- IrAl [Pm-3m], Sc diffusing by the vacancy mechanism, occupying the Al lattice site, associated with a missing Al atom: r2SCAN Bader charge of Sc (at the transition state) 1.57 e, magnetic moment of Sc (at the transition state) 0 μB, relaxation volume (at the transition state) 5.7 Å³, shortest Sc-Ir distance (at the transition state) 2.43 Å
- NbN [P-6m2], Sc diffusing by the vacancy mechanism, occupying the Nb lattice site, associated with a missing Nb atom: r2SCAN Bader charge of Sc (at the transition state) 1.68 e, magnetic moment of Sc (at the transition state) 0 μB, relaxation volume (at the transition state) -1.5 Å³, shortest Sc-N distance (at the transition state) 2.22 Å, shortest Sc-Nb distance (at the transition state) 2.87 Å
- cubic Sc2O3 [Ia-3], N–F defect pair (N_{O}–F_{O}), defect charge of 0: r2SCAN Bader charge of Sc (mean over 2 atoms 3.1 Å from the defect's centre) 2.04 e, Bader charge of Sc (one atom 3.2 Å from the defect's centre) 2.03 e, Bader charge of O (one atom 3.2 Å from the defect's centre) -1.37 e, Bader charge of O (one atom 3.4 Å from the defect's centre) -1.37 e, Bader charge of O (one atom 3.9 Å from the defect's centre) -1.38 e, Bader charge of O (one atom 4.2 Å from the defect's centre) -1.38 e
- wurtzite GaN, F–Sc defect pair (F_{i}–Sc_{Ga}), charge -1, atom: Sc with 1 F at 1.97 Å and 4 N at 2.09 to 2.15 Å, part of the defect: r2SCAN Bader charge of Sc (ground state) 1.93 e